Crystal, System, Functional, Remark, Log10 of the rate constant of crossing the barrier in s⁻¹ (400 °C), Log10 of the rate constant of crossing the barrier in s⁻¹ (600 °C), Log10 of the rate constant of crossing the barrier in s⁻¹ (800 °C), Log10 of the rate constant of crossing the barrier in s⁻¹ (1000 °C)
otherwise H-covered Si(001)-2×1, "reaction CH2CH(CH3)2* → H* + CH2C(CH3)2(g) (β-hydride elimination; the group's β H atom goes to the Si atom that bore the alkyl) at the two atoms of one dimer (Si-CH2CH(CH3)2 and Si-H), 2.36 nm² cell", transition-state theory on HSE06-D3(BJ)//r2SCAN+rVV10, not checked against measurements, -8.0, -3.1, 0.0, 2.1